DFT results

When tetragonal Fr2SeI4 (space group I4/mmm) is calculated with r2SCAN+rVV10 shifted to the HSE06 gap, the calculated absorption onset relative to the band gap is 0.53 eV, the optical absorption edge at 10 μm⁻¹ (direct transitions only) is 3.00 eV, the direct-transition absorption coefficient α(589 nm) is 0.00 per μm and the limiting efficiency of a 0.5-micrometre-thick solar cell based on the direct absorption spectrum is 5.8 %.